{"compound": "rhombohedral Ba2CuZn", "space_group": "R3m", "system": "(11-20)-oriented surface, 6.7 Å film", "method": "GGA-PBEsol", "vacuum work function [eV]": 2.6}
{"compound": "trigonal TiMo3Ga2C2", "space_group": "P3m1", "system": "(11-20)-oriented surface, 4.5 Å film", "method": "HSE06 hybrid DFT", "vacuum work function [eV]": 3.9}